Calculated properties

[r2SCAN meta-GGA] YPd4Sn6 in I-42m: unscreened plasma frequency = 3.97 eV, square root of the mean-square Fermi velocity = 5.34 ×10⁵ m/s, ρλ = 17.6 ×10⁻¹⁶ Ω m², lowest Drude plasma frequency = 2.94 eV, max. plasma freq. = 4.40 eV, ρ × λ (best axis) = 14.4 ×10⁻¹⁶ Ω m²
[r2SCAN meta-GGA] Sc4Ir3Zn in R-3m: unscreened plasma frequency = 3.83 eV, square root of the mean-square Fermi velocity = 5.40 ×10⁵ m/s, ρλ = 19.2 ×10⁻¹⁶ Ω m², lowest Drude plasma frequency = 3.69 eV, max. plasma freq. = 3.90 eV, ρ × λ (best axis) = 18.9 ×10⁻¹⁶ Ω m²
[r2SCAN meta-GGA] PdAsS in Pca21: unscreened plasma frequency = 3.37 eV, square root of the mean-square Fermi velocity = 3.84 ×10⁵ m/s, ρλ = 18.3 ×10⁻¹⁶ Ω m², lowest Drude plasma frequency = 2.91 eV, max. plasma freq. = 3.99 eV, ρ × λ (best axis) = 14.2 ×10⁻¹⁶ Ω m²
[r2SCAN meta-GGA] ZrTaZn6 in P4/mmm: unscreened plasma frequency = 4.21 eV, square root of the mean-square Fermi velocity = 4.81 ×10⁵ m/s, ρλ = 14.5 ×10⁻¹⁶ Ω m², lowest Drude plasma frequency = 3.88 eV, max. plasma freq. = 4.37 eV, ρ × λ (best axis) = 13.3 ×10⁻¹⁶ Ω m²
[r2SCAN meta-GGA] La2HfRh3As4 in P-4m2: unscreened plasma frequency = 2.70 eV, square root of the mean-square Fermi velocity = 4.35 ×10⁵ m/s, ρλ = 37.1 ×10⁻¹⁶ Ω m², lowest Drude plasma frequency = 0.77 eV, max. plasma freq. = 3.26 eV, ρ × λ (best axis) = 26.2 ×10⁻¹⁶ Ω m²
[r2SCAN meta-GGA] Sc2ZrAl3 in Imma: unscreened plasma frequency = 3.50 eV, square root of the mean-square Fermi velocity = 3.78 ×10⁵ m/s, ρλ = 16.7 ×10⁻¹⁶ Ω m², lowest Drude plasma frequency = 2.92 eV, max. plasma freq. = 3.76 eV, ρ × λ (best axis) = 13.9 ×10⁻¹⁶ Ω m²
[r2SCAN meta-GGA] Pd6Sn2Ge in P-62m: unscreened plasma frequency = 4.78 eV, square root of the mean-square Fermi velocity = 8.49 ×10⁵ m/s, ρλ = 18.7 ×10⁻¹⁶ Ω m², lowest Drude plasma frequency = 4.52 eV, max. plasma freq. = 5.26 eV, ρ × λ (best axis) = 15.4 ×10⁻¹⁶ Ω m²
[r2SCAN meta-GGA] Sc4NiCu2Ga in R-3m: unscreened plasma frequency = 4.50 eV, square root of the mean-square Fermi velocity = 4.35 ×10⁵ m/s, ρλ = 11.1 ×10⁻¹⁶ Ω m², lowest Drude plasma frequency = 4.27 eV, max. plasma freq. = 4.62 eV, ρ × λ (best axis) = 10.6 ×10⁻¹⁶ Ω m²
[r2SCAN meta-GGA] Ba3ZnAl4 in Pmmn: unscreened plasma frequency = 2.05 eV, square root of the mean-square Fermi velocity = 3.33 ×10⁵ m/s, ρλ = 52.8 ×10⁻¹⁶ Ω m², lowest Drude plasma frequency = 1.03 eV, max. plasma freq. = 3.09 eV, ρ × λ (best axis) = 32.4 ×10⁻¹⁶ Ω m²
[r2SCAN meta-GGA] Ni3Tl2S2 in R-3m: unscreened plasma frequency = 2.80 eV, square root of the mean-square Fermi velocity = 3.13 ×10⁵ m/s, ρλ = 21.8 ×10⁻¹⁶ Ω m², lowest Drude plasma frequency = 2.31 eV, max. plasma freq. = 3.02 eV, ρ × λ (best axis) = 19.1 ×10⁻¹⁶ Ω m²
[r2SCAN meta-GGA] La2AgGa in P4/mmm: unscreened plasma frequency = 3.71 eV, square root of the mean-square Fermi velocity = 4.94 ×10⁵ m/s, ρλ = 19.4 ×10⁻¹⁶ Ω m², lowest Drude plasma frequency = 3.31 eV, max. plasma freq. = 3.89 eV, ρ × λ (best axis) = 17.5 ×10⁻¹⁶ Ω m²
[r2SCAN+rVV10] BaPdAuSb2 in P21/m: unscreened plasma frequency = 3.78 eV, square root of the mean-square Fermi velocity = 6.28 ×10⁵ m/s, ρλ = 23.1 ×10⁻¹⁶ Ω m², lowest Drude plasma frequency = 2.81 eV, max. plasma freq. = 4.38 eV, ρ × λ (best axis) = 17.5 ×10⁻¹⁶ Ω m²
[r2SCAN meta-GGA] Y2Zn3 in Fdd2: unscreened plasma frequency = 2.58 eV, square root of the mean-square Fermi velocity = 2.46 ×10⁵ m/s, ρλ = 20.4 ×10⁻¹⁶ Ω m², lowest Drude plasma frequency = 2.25 eV, max. plasma freq. = 2.87 eV, ρ × λ (best axis) = 17.3 ×10⁻¹⁶ Ω m²
[r2SCAN+rVV10] Sr3Mg2Sb4 in C2/m: unscreened plasma frequency = 1.05 eV, square root of the mean-square Fermi velocity = 3.51 ×10⁵ m/s, ρλ = 171 ×10⁻¹⁶ Ω m², lowest Drude plasma frequency = 0.39 eV, max. plasma freq. = 1.39 eV, ρ × λ (best axis) = 103 ×10⁻¹⁶ Ω m²
[r2SCAN meta-GGA] Y4Mo2Si3C3 in C2/c: unscreened plasma frequency = 2.06 eV, square root of the mean-square Fermi velocity = 2.67 ×10⁵ m/s, ρλ = 34.4 ×10⁻¹⁶ Ω m², lowest Drude plasma frequency = 1.77 eV, max. plasma freq. = 2.22 eV, ρ × λ (best axis) = 30.6 ×10⁻¹⁶ Ω m²
[r2SCAN meta-GGA] Y2ScPt9 in P4/mmm: unscreened plasma frequency = 4.51 eV, square root of the mean-square Fermi velocity = 4.14 ×10⁵ m/s, ρλ = 11.6 ×10⁻¹⁶ Ω m², lowest Drude plasma frequency = 4.22 eV, max. plasma freq. = 4.65 eV, ρ × λ (best axis) = 11.0 ×10⁻¹⁶ Ω m²